We ran r2SCAN on Hf2Pd5Pt5 in C2/m and found that its unscreened plasma energy of free electrons is 3.42 eV, its least unscreened plasma energy over polarisations is 3.17 eV, its lowest plasmon is 23.08 eV, its plasmonic quality −ε1/ε2 at 633 nm is 0.01, its sunlight absorbed by an opaque piece is 39 % and its daylight through a 10 nm film is 18 %.
When Mg2Pt5B in I4mm is calculated with r2SCAN, the unscreened plasma energy of free electrons is 4.25 eV, the least unscreened plasma energy over polarisations is 3.87 eV, the plasmonic quality −ε1/ε2 at 633 nm is 0.11, the sunlight absorbed by an opaque piece is 39 %, the daylight through a 10 nm film is 21 % and the width of hyperbolic range is 0.00 eV.